Cu(dmap) adsorbed on Al-terminated θ-CuAl2(001) precovered with 10.9 O per nm², 1.83 nm² cell, dmap: 1-dimethylamino-2-propoxide
functional: rev-vdW-DF2
remark: the surface itself rearranges; the layer rearranges into a lower form than its reference
shortest bond from adsorbate Cu to surface Al: 2.44 Å
shortest bond from adsorbate Cu to surface Cu: 2.54 Å
shortest bond from adsorbate O to surface Al: 1.75 Å
C-C bond length within the adsorbate: 1.52 Å
C-O bond length within the adsorbate: 1.42 Å
Cu-N bond length within the adsorbate: 2.15 Å

Cu(hfac)(cod) adsorbed on Al/Cu-terminated η2-CuAl(001) (axes b < c < a), cod: 1,5-cyclooctadiene, hfac: hexafluoroacetylacetonate
functional: rev-vdW-DF2
remark: an adsorbed state has a lower form, perhaps behind a barrier; some starts fell apart, so it may be short-lived
shortest bond from adsorbate Cu to surface Al: 2.99 Å
shortest bond from adsorbate O to surface Al: 1.84 Å
shortest bond from adsorbate C to surface Al: 2.18 Å
longest Cu-C bond length within the adsorbate: 2.04 Å
longest C-C bond length within the adsorbate: 1.54 Å
longest Cu-O bond length within the adsorbate: 2.05 Å